Simulation summary

Q: What does r2SCAN+rVV10 give for the reaction Ru(dmbd)(CO)3 → Ru(dmbd)(CO)2* + CO* (Ru(dmbd)(CO)3 = tricarbonyl(2,3-dimethylbutadiene)ruthenium) on (0001) face of ruthenium with atomic oxygen adsorbed in one of every four hcp hollows (2×2 periodicity) (1.01 nm² surface unit cell)?
A: The Bader net atomic charge of the reacting C at the saddle point is 0.76 e.

Task: estimate the r2SCAN+rVV10 result for the reaction Ru(EtCp)2 → C14H17Ru* + H* (by C-H scission; Ru(EtCp)2 = bis(ethylcyclopentadienyl)ruthenium) at a full inhibitor layer of methanesulfonic acid (bound by MeSO3H → CH3SO3* + ½ H2; 5.4 per nm²), less one molecule per cell, on pristine Cu(111) (1.48 nm² surface unit cell) (remark: the inhibitors move aside, over an unknown barrier; the reference layer relaxed to a lower form).
Answer: Bader net atomic charge of the reacting C at the saddle point -0.21 e and Bader net atomic charge of the reacting H at the saddle point -0.14 e

Q: What does r2SCAN+rVV10 give for the reaction SiH2(g) + CH3* → CH2(SiH3)* (insertion in a surface bond) at a surface C atom on otherwise H-saturated 4H-SiC(000$\bar{1}$) (with an H-terminated C neighbour, 0.98 nm² supercell)?
A: The Bader net atomic charge on the reacting C atom, transition state is -0.17 e, the Bader net atomic charge on the reacting H atom, transition state is -0.49 e and the Bader net atomic charge on the reacting Si atom, transition state is 1.87 e.

Q: What does r2SCAN+rVV10 give for the reaction Hf(NMe2)4 → C8H23HfN4* + H* (by C-H scission; Hf(NMe2)4 = tetrakis(dimethylamido)hafnium) at a full inhibitor layer of trimethoxy(propyl)silane (bound by Si(nPr)(OMe)3 → SiC6H15O3* + ½ H2; 1.8 per nm²), less one molecule per cell, on bare Pt(111) (1.67 nm² cell)?
A: The Bader net atomic charge of the reacting C at the saddle point is 0.25 e and the Bader net atomic charge of the reacting H at the saddle point is 0.06 e.

Task: estimate the r2SCAN+rVV10 result for the reaction HfCp(NMe2)3 → C11H22HfN3* + H* (by C-H scission; HfCp(NMe2)3 = (cyclopentadienyl)tris(dimethylamido)hafnium) at a full inhibitor layer of trimethylamine (bound by NMe3 → C3H8N* + ½ H2; 3.4 per nm²) on pristine W(110) (1.48 nm² surface unit cell) (remark: the inhibitors move aside, over an unknown barrier).
Answer: Bader net atomic charge of the reacting C at the saddle point 0.24 e and Bader net atomic charge of the reacting H at the saddle point -0.25 e

Q: What does r2SCAN+rVV10 give for the reaction Mo(PhEt)2 → C16H19Mo* + H* (by C-H scission; Mo(PhEt)2 = bis(ethylbenzene)molybdenum) at a full inhibitor layer of ethanol (bound by EtOH → C2H5O* + ½ H2; 5.9 per nm²) on pristine Mo(110) (1.54 nm² surface unit cell) (remark: an unconfirmed saddle)?
A: The Bader net atomic charge of the reacting C at the saddle point is -0.28 e and the Bader net atomic charge of the reacting H at the saddle point is -0.17 e.

Task: estimate the r2SCAN+rVV10 result for the reaction O-AlMe(OiPr)* + H → O-Al(OiPr)(CH2)* + H2 (hydrogen abstraction by a radical; following O-H* + AlMe2(OiPr) → O-AlMe(OiPr)* + CH4; the grafted Al is bonded to one O and one OH of the surface) on α-cristobalite SiO2(101) with 4.9 single silanols per nm² (1.63 nm² cell).
Answer: Bader net atomic charge on the reacting C atom, transition state -0.78 e

Q: What does r2SCAN+rVV10 give for the reaction RuCp2 → C10H9Ru* + H* (by C-H scission; RuCp2 = bis(cyclopentadienyl)ruthenium) on TiN(111) ending in a complete oxygen layer at the would-be nitrogen sites, with every third O atom bonded to H (0.93 nm² surface unit cell) (remark: a structure isn't fully relaxed)?
A: The Bader net atomic charge of the reacting C at the saddle point is 0.52 e and the Bader net atomic charge of the reacting H at the saddle point is 0.05 e.